Simulation summary

* α-cristobalite SiO2(101) slab terminated by 4.9 single Si–OH groups per nm² of surface, etch step (*CH2)SiF3 + HCl(g) → *CH3 + SiClF3(g) (HCl breaking the last Si-C back bond), A_cell = 1.63 nm²: rev-vdW-DF2//r2SCAN+rVV10 (remark: not checked against measurements) reactant adsorption energy (negative if bound) -0.43 eV, overall reaction energy (isolated reactants to isolated products) -0.51 eV, reaction energy from separated reactants to adsorbed products -0.68 eV, E_des of the gaseous product 0.17 eV
* Si(110) with a single hydrogen atom chemisorbed on each first-layer silicon atom, etch step (*Si)(*SiH)2SiH + Br2(g) → (*Si)(*SiH)2SiBr + HBr(g) (Br2 replacing H), A_cell = 1.25 nm²: RPBE//r2SCAN+rVV10 (remark: not checked against measurements) reactant adsorption energy (negative if bound) 0.03 eV, overall reaction energy (isolated reactants to isolated products) -1.52 eV
* Ge(100)-(2×1):H, one H per surface dimer atom, reaction Ge-H* + InMe3 → Ge-Me* + InHMe2 (ligand's swap with surface hydrogen), in-plane supercell area 1.28 nm²: r2SCAN+rVV10 (remark: not checked against measurements) adsorption energy before reaction (negative if bound) -0.56 eV, reaction energy ΔE, separated reactants → separated products -0.09 eV, reaction energy from separated reactants to adsorbed products, before desorption -0.57 eV, energy required to desorb the gaseous product 0.49 eV